monoclinic GaGeSiO6 in #3, +1.5% biaxial strain in the (010) plane / MACE-MPA-0 (machine-learned potential) / cell volume per atom: 16.7 A^3/atom
TiF2Br2 in Cmmm / PBE+D3(BJ) / computed minimum direct band gap: 0.668 eV
cubic K3OCl in #221 / DFT-PBEsol / computed minimum direct band gap: 0.999 eV
h-BN, +2% biaxial strain in the (0001) plane / rev-vdW-DF2 / lowest optical phonon frequency at Γ (imaginary shown as negative): 41.13 cm-1
hexagonal Mg4CaSr in #186, -4.5% biaxial strain in the (0001) plane, other dimensions held / DFT-PBEsol / DOS near E_F (about ±0.4 eV): 0.737 states/eV per atom / total energy per atom referenced to zero strain: 28.47 meV/atom / average in-plane stress (tensile positive): -3.776 GPa
rhombohedral CrNaTe2 in #166 / DFT-r2SCAN (remark: doubtful: the gap is so narrow that the bands may be inverted) / harmonic mean of the directional hole effective masses: 0.409 m_e
SiGe in Pmma / DFT-PBEsol / lowest optical phonon frequency at Γ (imaginary shown as negative): 93.10 cm-1
rubidium-intercalated graphite (RbC8) / revPBE+D3(BJ) / computed bandgap energy: 0.00 eV; vs observed: band gap = 0 eV (a metal, no gap)